the reaction SiHI2* → SiHI* + I* on Si-terminated NbSi2(10-12) was studied in RPBE//rev-vdW-DF2 (remark: no saddle, as the path falls straight to the products), where its forward barrier on the proposed reaction coordinate, measured from the adsorbed reactant equals 0.00 eV. Within optB88-vdW//rev-vdW-DF2, CH3NC(CH2)NCH3* → CH3NCNCH3* + CH2* on Si-terminated CoSi2(111) (remark: the same calculation in rev-vdW-DF2 missed its lab check; no saddle, as the path falls straight to the products) is found to have a forward barrier on the proposed reaction coordinate, measured from the adsorbed reactant of 1.22 eV. the reaction Ir(Cp)* → Ir* + (Cp)* on Ir(211) was studied in optB88-vdW//rev-vdW-DF2 (remark: the same calculation in rev-vdW-DF2 missed its lab check; no saddle, and the path may rise further), where its forward barrier on the proposed reaction coordinate, measured from the adsorbed reactant equals 0.54 eV. the elementary step Al(CH3)3F* + * → Al(CH3)2F* + CH3* on Mo(111) was studied in rev-vdW-DF2 (remark: this method missed its lab check; no saddle, as the path falls straight to the products), where its forward barrier on the proposed reaction coordinate, measured from the adsorbed reactant equals 0.08 eV. Al(CH3)3Br* → Al(CH3)3* + Br* on W(110) was studied in optB88-vdW//rev-vdW-DF2 (remark: the same calculation in rev-vdW-DF2 missed its lab check; a bond is so stretched that an adsorbate may be little more than its pieces; no saddle, as the path falls straight to the products; further bonds break past the saddle), where its forward barrier on the proposed reaction coordinate, measured from the adsorbed reactant equals 0.14 eV. the elementary step CNCO* + * → CN* + CO* on Ru(10-15) was studied in optB88-vdW//rev-vdW-DF2 (remark: the same calculation in rev-vdW-DF2 missed its lab check; no saddle was found on the path), where its forward barrier on the proposed reaction coordinate, measured from the adsorbed reactant equals 0.00 eV. Al(acac)Cl* dissociation to AlCl* and acac* on Al/Rh-terminated RhAl(110) (acac: acetylacetonate) was studied in r2SCAN+rVV10//rev-vdW-DF2 (remark: the same calculation in rev-vdW-DF2 missed its lab check; no saddle was found on the path), where its forward barrier on the proposed reaction coordinate, measured from the adsorbed reactant equals 1.17 eV. splitting of Co(PF2)(PF3)2* into Co(PF3)2* + PF2* on the mixed aluminum/cobalt-terminated CoAl(110) surface was studied in optB88-vdW//rev-vdW-DF2 (remark: the same calculation in rev-vdW-DF2 missed its lab check; the program warned about an electronic state; no saddle, as the path falls straight to the products), where its forward barrier on the proposed reaction coordinate, measured from the adsorbed reactant equals 0.51 eV. the reaction Mo(Cp)* → Mo* + (Cp)* on Mo/N-terminated β-Mo2N(001) was studied in rev-vdW-DF2 (remark: this method missed its lab check; no saddle, and the path may rise further), where its forward barrier on the proposed reaction coordinate, measured from the adsorbed reactant equals 1.07 eV. Within RPBE//rev-vdW-DF2, splitting of CoH(PF3)* into CoH* + PF3* on the mixed cobalt/silicon-terminated CoSi(100) surface (remark: no saddle, as the path falls straight to the products) is found to have a forward barrier on the proposed reaction coordinate, measured from the adsorbed reactant of 0.04 eV. Within rev-vdW-DF2, the reaction Ni(CH3N(CH3)CH2C(CH3)O)* → Ni* + CH3N(CH3)CH2C(CH3)O* on Ni-terminated δ-Ni2Si(100) (axes b < a < c) (remark: this method missed its lab check; no saddle, as the path falls straight to the products) is found to have a forward barrier on the proposed reaction coordinate, measured from the adsorbed reactant of 0.40 eV. Within rev-vdW-DF2, the reaction AlH2(EtCp)* → AlH(EtCp)* + H* on Al/Ni-terminated NiAl(110) (remark: this method missed its lab check; no saddle, as the path falls straight to the products) is found to have a forward barrier on the proposed reaction coordinate, measured from the adsorbed reactant of 0.06 eV and a barrier along the proposed path, relative to the gas-phase reactant of -2.20 eV.